DFT results

Within MS-PBEl, W5Al6 in Cmmm is found to have a computed electronic band gap of 0.00 eV.

Within DFT-HSE06, ordered Hg0.5Zn0.5O in R-3m is found to have a computed electronic band gap of 2.23 eV.

Within DFT-PBEsol, BaYAg2(110) surface in P4/mmm (10.6 Å film) is found to have a computed electronic band gap of 0.00 eV.

Within SCAN, Co in Fm-3m is found to have a computed electronic band gap of 0.00 eV. In experiments on Co (Fm-3m), the band gap is 0 eV (A1, metallic, no gap).

Nb2Co2In(100) surface in P4/mbm (10.5 Å film) was studied in vdW-DF, where its computed electronic band gap equals 0.00 eV.

The (110) surface of K2PdF4 in C2/m (5.0 Å film) was studied in DFT-HSE06, where its computed electronic band gap equals 4.22 eV.

Within DFT (LDA), the (110) surface of Mg5ZnO6 in P-4m2 (7.9 Å film) is found to have a computed electronic band gap of 1.99 eV.

Within HSEsol, Zr2Ni2Sn(100) surface in P42/mnm (14.0 Å film) is found to have a computed electronic band gap of 0.00 eV.

MgNiSi(010) surface in Pnma (9.9 Å film) was studied in DFT (LDA), where its computed electronic band gap equals 0.00 eV.

Within HSEsol, Sb2SSeTe in Pm is found to have a computed electronic band gap of 0.41 eV.

MgHfPtPd(110) surface in F-43m (4.6 Å film) was studied in HISS, where its computed electronic band gap equals 0.00 eV.

Within HISS, MoSi3C4(010) surface in Cm (4.6 Å film) (remark: doubtful) is found to have a computed electronic band gap of 0.61 eV.

HfScNi2Al10 in I4/mmm was studied in MS-PBEl, where its computed electronic band gap equals 0.00 eV.

A sheet of Zr3VSe8 in R-3m (1 layer) was studied in HSE06+D3(BJ) (remark: doubtful: the cells may be in different spin or electronic states, so their differences needn't come from the stated change), where its computed electronic band gap equals 0.35 eV.

NbMoSi(001) surface in Pnma (4.0 Å film) was studied in DFT-r2SCAN, where its computed electronic band gap equals 0.00 eV.

Hf2CN in I41/amd was studied in DFT-HSE06, where its computed electronic band gap equals 0.00 eV.